Computed values

We ran ωB97X-D3(BJ) on the gas-phase oxidative addition Cu(hfac) + HCl → CuH(hfac)Cl (hfac: hexafluoroacetylacetonate) (remark: a species has a lower, rearranged form; a species is a high-lying triplet, not what would really form) and found that its Hirshfeld partial charge on Cu in the reaction product is 0.59 e.